According to transition-state theory on optB88-vdW//r2SCAN+rVV10 (no better than guessing on published processes), the initial uptake of HfCl4 after the inhibitor butanal (100 Pa; a full layer wherever it stays) on bare Ru(0001) versus amorphous HfO2 with 6.7 OH per nm² (precursor at 10 Pa) (remark: r2SCAN+rVV10 missed its lab check on sticking probabilities; first steps on ideal surfaces, not a film's selectivity; one patch of a glass that a learned potential made; this approach missed its lab check on selectivity; uptake on HfO2 is rough; uptake on Ru(0001) is rough) has a log10 of the uptake rate on Ru(0001) over that on HfO2 (150 °C) of -0.2, a log10 of the uptake rate on Ru(0001) over that on HfO2 (250 °C) of -0.7 and a log10 of the uptake rate on Ru(0001) over that on HfO2 (350 °C) of -1.2.